DFT results

CaScPd<sub>2</sub>As<sub>2</sub> (P6<sub>3</sub>/mmc); r²SCAN; C<sub>abs</sub>/V of a small sphere in water (400–700 nm) 13 μm²/μm³; C<sub>abs</sub>/V of a small sphere in water (700–1350 nm) 9.0 μm²/μm³
Sc<sub>4</sub>Rh<sub>2</sub>Ir (R-3m); r²SCAN; C<sub>abs</sub>/V of a small sphere in water (400–700 nm) 19 μm²/μm³; C<sub>abs</sub>/V of a small sphere in water (700–1350 nm) 5.0 μm²/μm³
Hf<sub>4</sub>CN (Imma); r²SCAN; C<sub>abs</sub>/V of a small sphere in water (400–700 nm) 19 μm²/μm³; C<sub>abs</sub>/V of a small sphere in water (700–1350 nm) 6.7 μm²/μm³
Ca<sub>4</sub>InGe (C2/c); r²SCAN; C<sub>abs</sub>/V of a small sphere in water (400–700 nm) 31 μm²/μm³; C<sub>abs</sub>/V of a small sphere in water (700–1350 nm) 5.2 μm²/μm³